According to harmonic transition-state theory on rev-vdW-DF2, the CH3C(CH2)N* → CH2C(CH2)N* + H* step on the (001) face of Al/Cu-terminated η2-CuAl, indexed with b < c < a (remark: this method missed its lab check on barriers; the barrier may be too low, as DFT didn't follow the whole path) has a log10 of the forward rate constant in s⁻¹ (200 °C) of 2.1, a log10 of the forward rate constant in s⁻¹ (300 °C) of 3.9, a log10 of the forward rate constant in s⁻¹ (400 °C) of 5.2 and a log10 of the backward rate constant in s⁻¹ (300 °C, per site at unit coverages) of 5.3. At the harmonic transition-state theory on RPBE//rev-vdW-DF2 level, loss of a C atom from CH3C(C)(O)O* to the Ir(100) surface, leaving CH3C(O)O* + C* shows a log10 of the forward rate constant in s⁻¹ (200 °C) of 9.8, a log10 of the forward rate constant in s⁻¹ (300 °C) of 10.5, a log10 of the forward rate constant in s⁻¹ (400 °C) of 10.9 and a log10 of the backward rate constant in s⁻¹ (300 °C, per site at unit coverages) of -5.7. At the harmonic transition-state theory on RPBE//rev-vdW-DF2 level, the reaction CO* → C* + O* on Al/Co-terminated CoAl(110) precovered with 6.6 AlCl per nm² (0.91 nm² cell) shows a log10 of the forward rate constant in s⁻¹ (200 °C) of -14.6, a log10 of the forward rate constant in s⁻¹ (300 °C) of -10.0, a log10 of the forward rate constant in s⁻¹ (400 °C) of -6.7 and a log10 of the backward rate constant in s⁻¹ (300 °C, per site at unit coverages) of 0.0. According to harmonic transition-state theory on RPBE//rev-vdW-DF2, N2O* decomposition to N2* and O* on the (110) face of molybdenum carrying 2.3 acetylacetonate groups per square nanometer (1.75 nm² cell, acac: acetylacetonate) (remark: the layer rearranges into a higher form than its reference, and a lower one may exist; an adsorbed state may be short-lived; it may split as it lands; the layer has a lower arrangement that the search missed) has a log10 of the forward rate constant in s⁻¹ (200 °C) of 12.9, a log10 of the forward rate constant in s⁻¹ (300 °C) of 12.9 and a log10 of the forward rate constant in s⁻¹ (400 °C) of 13.0. According to harmonic transition-state theory on r²SCAN+rVV10//rev-vdW-DF2, the surface reaction Hf(N(CH3)2)3(NH)* → Hf(N(CH3)2)3* + NH* on HfN(100) with mixed Hf/N termination (remark: the same calculation in rev-vdW-DF2 missed its lab check on barriers) has a log10 of the forward rate constant in s⁻¹ (200 °C) of -10.4, a log10 of the forward rate constant in s⁻¹ (300 °C) of -6.4, a log10 of the forward rate constant in s⁻¹ (400 °C) of -3.6 and a log10 of the backward rate constant in s⁻¹ (300 °C, per site at unit coverages) of 9.6. At the harmonic transition-state theory on r²SCAN+rVV10//rev-vdW-DF2 level, H loss from adsorbed SiH3Cl to give SiH2Cl* and H* on the Co/Si termination of CoSi(100) after preadsorption of 3.4 CO/nm² (slab cell with a surface area of 1.17 nm²) (remark: the same calculation in rev-vdW-DF2 missed its lab check on clean surfaces' barriers; it may split as it lands; the slab's lower magnetic state isn't used) shows a log10 of the forward rate constant in s⁻¹ (200 °C) of 10.1, a log10 of the forward rate constant in s⁻¹ (300 °C) of 10.7 and a log10 of the forward rate constant in s⁻¹ (400 °C) of 11.1. At the harmonic transition-state theory on RPBE//rev-vdW-DF2 level, the reaction Al(N(CH3)2)(acac)* → Al(acac)* + N(CH3)2* on Al/Ru-terminated RuAl(110) (acac: acetylacetonate) shows a log10 of the forward rate constant in s⁻¹ (200 °C) of 1.1, a log10 of the forward rate constant in s⁻¹ (300 °C) of 3.0, a log10 of the forward rate constant in s⁻¹ (400 °C) of 4.4 and a log10 of the backward rate constant in s⁻¹ (300 °C, per site at unit coverages) of 6.0. According to harmonic transition-state theory on optB88-vdW//rev-vdW-DF2, the reaction cyclo[CH(SiH)CHCHCHCH]* → (Cp)* + SiH* on Si/Ti-terminated Ti5Si3(0001) (remark: the same calculation in rev-vdW-DF2 missed its lab check on barriers; the program warned about an electronic state) has a log10 of the forward rate constant in s⁻¹ (200 °C) of 11.3, a log10 of the forward rate constant in s⁻¹ (300 °C) of 11.7, a log10 of the forward rate constant in s⁻¹ (400 °C) of 12.0 and a log10 of the backward rate constant in s⁻¹ (300 °C, per site at unit coverages) of 1.1. At the harmonic transition-state theory on RPBE//rev-vdW-DF2 level, the reaction Si2H6* → 2 SiH3* on Si-terminated CoSi2(111) precovered with 2.7 (Cp) per nm² (slab cell with a surface area of 1.49 nm²) (remark: the barrier may be far too high, as the path may not begin at the reactant's lowest pose; the layer rearranges into a higher form than its reference, and a lower one may exist; the search may have missed a lower arrangement of the layer; the reactant is unbound in this method, so this means little) shows a log10 of the forward rate constant in s⁻¹ (200 °C) of -7.2, a log10 of the forward rate constant in s⁻¹ (300 °C) of -4.0 and a log10 of the forward rate constant in s⁻¹ (400 °C) of -1.8. According to harmonic transition-state theory on RPBE//rev-vdW-DF2, the reaction W(CH3)* → W* + CH3* on Si-terminated tetragonal WSi2(112) precovered with 4.8 CH per nm² (slab cell with a surface area of 1.24 nm²) (remark: the surface itself rearranges; only an estimate, as no saddle converged) has a log10 of the forward rate constant in s⁻¹ (200 °C) of -4.7, a log10 of the forward rate constant in s⁻¹ (300 °C) of -1.8 and a log10 of the forward rate constant in s⁻¹ (400 °C) of 0.2. According to harmonic transition-state theory on r²SCAN+rVV10//rev-vdW-DF2, the reaction Ru(CH2CHCH2)2(cod)* → Ru(CH2CHCH2)(CH2CHCH)(cod)* + H* on Ru(0001) precovered with 7.5 NH per nm² (1.59 nm² cell, cod: 1,5-cyclooctadiene) (remark: the same calculation in rev-vdW-DF2 missed its lab check on clean surfaces' barriers; the layer has a lower arrangement that the search missed; may be too fast, as any rise to the separated fragments isn't counted) has a log10 of the forward rate constant in s⁻¹ (200 °C) of 13.0, a log10 of the forward rate constant in s⁻¹ (300 °C) of 13.1 and a log10 of the forward rate constant in s⁻¹ (400 °C) of 13.1. At the harmonic transition-state theory on rev-vdW-DF2 level, the reaction Ni(Me-amd)2* + O* → Ni(CH3NC(CH3)NCH2)(Me-amd)* + OH* on Ni(111) (Me-amd: N,N'-dimethylacetamidinate) (remark: this method missed its lab check on barriers; the barrier may be too low, as DFT didn't follow the whole path) shows a log10 of the forward rate constant in s⁻¹ (200 °C, per site at unit coverages) of 2.8, a log10 of the forward rate constant in s⁻¹ (300 °C, per site at unit coverages) of 4.7, a log10 of the forward rate constant in s⁻¹ (400 °C, per site at unit coverages) of 6.0 and a log10 of the backward rate constant in s⁻¹ (300 °C, per site at unit coverages) of 4.1. At the harmonic transition-state theory on r²SCAN+rVV10//rev-vdW-DF2 level, the elementary step MoCl4(ads) + H(ads) → MoCl3(ads) + HCl(ads) on tetragonal MoSi2(110) (Mo/Si termination) (remark: the same calculation in rev-vdW-DF2 missed its lab check on barriers; the path's real top is probably higher; only an estimate, as no saddle converged) shows a log10 of the forward rate constant in s⁻¹ (200 °C, per site at unit coverages) of -4.8, a log10 of the forward rate constant in s⁻¹ (300 °C, per site at unit coverages) of -1.4, a log10 of the forward rate constant in s⁻¹ (400 °C, per site at unit coverages) of 1.0 and a log10 of the backward rate constant in s⁻¹ (300 °C, per site at unit coverages) of 10.8. At the harmonic transition-state theory on rev-vdW-DF2 level, the reaction Ni(EtCp)2* → Ni(EtCp)* + (EtCp)* on Ni/Si-terminated NiSi(111) precovered with 2.6 H per nm² (1.54 nm² cell) (remark: this method missed its lab check on clean surfaces' barriers; DFT didn't follow the whole path; may be too fast, as any rise to the separated fragments isn't counted) shows a log10 of the forward rate constant in s⁻¹ (200 °C) of -1.3, a log10 of the forward rate constant in s⁻¹ (300 °C) of 1.2 and a log10 of the forward rate constant in s⁻¹ (400 °C) of 3.0. According to harmonic transition-state theory on RPBE//rev-vdW-DF2, the elementary step HCO* + * → CH* + O* on Rh(100) has a log10 of the forward rate constant in s⁻¹ (200 °C) of 2.1, a log10 of the forward rate constant in s⁻¹ (300 °C) of 4.0, a log10 of the forward rate constant in s⁻¹ (400 °C) of 5.4 and a log10 of the backward rate constant in s⁻¹ (300 °C, per site at unit coverages) of 1.9. At the harmonic transition-state theory on r²SCAN+rVV10//rev-vdW-DF2 level, the elementary step TaCl5* → TaCl4* + Cl* on Al3Ta(110) (Al termination) with C2H5 pre-adsorbed at 5.0 per nm² (slab cell with a surface area of 1.4 nm²) (remark: the same calculation in rev-vdW-DF2 missed its lab check on clean surfaces' barriers; the layer rearranges into a higher form than its reference, and a lower one may exist; no saddle was found on the path; may be too fast, as any rise to the separated fragments isn't counted) shows a log10 of the forward rate constant in s⁻¹ (200 °C) of 6.0, a log10 of the forward rate constant in s⁻¹ (300 °C) of 7.5, a log10 of the forward rate constant in s⁻¹ (400 °C) of 8.6 and a log10 of the reaction probability per collision from the gas (300 °C, if the layer doesn't block it) of -5.6.